Computed values

scission of surface-bound Zn(C2H5)2 into surface-bound Zn(C2H5) and C2H5 on Ru(0001) predosed with O to 9.8 atoms/nm² (surface cell area 1.02 nm²) was studied in harmonic transition-state theory on rev-vdW-DF2 (remark: this method missed its lab check on clean surfaces' barriers; any barrier to entering the layer is left out; may be too fast, as any rise to the separated fragments isn't counted), where its log10 of the reactive sticking probability at 300 °C, assuming no blocking by the layer equals 0.0. Within harmonic transition-state theory on r²SCAN+rVV10//rev-vdW-DF2, the decomposition of surface-bound MoO2I2 to surface-bound MoOI2 and O on Mo(321) with 16.2 coadsorbed B atoms per nm² (surface cell area 1.11 nm²) (remark: the same calculation in rev-vdW-DF2 missed its lab check on clean surfaces' barriers; the saddle has no imaginary mode on a rigid slab; the surface itself rearranges; the search may have missed a lower arrangement of the layer; may be too fast, as any rise to the separated fragments isn't counted) is found to have a log10 of the probability of reaction per surface impingement from the gas at 300 °C of 0.0. Within harmonic transition-state theory on r²SCAN+rVV10//rev-vdW-DF2, H2O2(ads) → 2 OH(ads) on Rh(111) with 6.0 preadsorbed Cl atoms per nm² (surface cell area 1.01 nm²) (remark: the same calculation in rev-vdW-DF2 missed its lab check on clean surfaces' barriers; the saddle has no imaginary mode on a rigid slab; any barrier to entering the layer is left out; the saddle is mainly another motion than the bond's breaking; the slab's lower magnetic state isn't used) is found to have a log10 of the reactive sticking probability at 300 °C, assuming no blocking by the layer of 0.0.